r²SCAN+rVV10 run on Cu2BeSiSe4 (I-42m) finished: magnetic moment = 0.0 μB per atom
r²SCAN+rVV10 run on SrLa2Te4 (I-42d) finished: magnetic moment = 0.0 μB per atom